First-principles data

* a free-standing (111) film of 5 cation layers cut from monoclinic (P21/c) HfO2, with 1 H2O taken up on each face per 49 Å² cell: PBEsol on r2SCAN+rVV10 geometries (remark: not checked against measurements; sensitive to the arrangement of H) size of the vacuum-level shift from one face to the other 0.00 eV
* Pca2_1 ZrO2 (010) slab in vacuum (6 cation layers), polar axis [001], HF-covered surfaces (1 HF/27 Å² each): r2SCAN on r2SCAN+rVV10 geometries (remark: not checked against measurements; sensitive to the arrangement of H) size of the vacuum-level shift from one face to the other 0.00 eV
* m-Hf0.5Zr0.5O2 (-101) slab in vacuum (P21/c, 8 cation layers), interleaved Hf and Zr planes, both faces modified with 3 NH-for-O replacement(s) each per 35 Å² cell: LDA on r2SCAN+rVV10 geometries (remark: not checked against measurements; sensitive to the arrangement of H) size of the vacuum-level shift from one face to the other 0.01 eV
* isolated slab of 10 cation layers cleaved from bulk rutile TiO2 (P42/mnm) along the (001) plane, 2×2 in-plane cell, NH takes the place of 4 of the oxygen atoms per 84 Å² of each surface: LDA on r2SCAN+rVV10 geometries (remark: not checked against measurements; sensitive to the arrangement of H) size of the vacuum-level shift from one face to the other 0.02 eV